Simulation summary

## PbCdBe2Se4 in I-4, no. 82
DFT-r2SCAN results
formation energy: -0.69 eV/atom

## chromium diselenide in Pa-3, no. 205
DFT-PBEsol results
formation energy: -0.39 eV/atom

## Cr3Rb3SeS5 in Cm, no. 8
DFT-PBEsol results
formation energy: -0.89 eV/atom

## AlCuPtZr in F-43m, no. 216
SOGGA11 results
formation energy: -0.80 eV/atom